Within r2SCAN, Y2RuIrIn (Imm2, No. 44) is found to have a phonon energy below which half of the resistivity at 77 K lies of 11 meV.
Within r2SCAN+rVV10, SrCa2SnSe4 (P2/m, No. 10) is found to have a rms displacement at 298 K (Sn, a) of 0.122 Å, a rms displacement at 298 K (Sn, b) of 0.128 Å, a rms displacement at 298 K (Sn, c) of 0.136 Å, a rms displacement at 298 K (Se, a) of 0.100 Å, a rms displacement at 298 K (Se, b) of 0.099 Å and a rms displacement at 298 K (Se, c) of 0.102 Å.
Within r2SCAN, Na2LiIrO4 (P2/m, No. 10) is found to have an energy above hull of 0.0 meV/atom, a cohesive energy of 4.31 eV/atom, a density of 6.06 g/cm³ and a formation energy with spin-orbit coupling of -1.536 eV/atom.
Cu2SiSe3 (Cmc2_1, No. 36) was studied in r2SCAN, where its volume equals 21 Å³ per atom.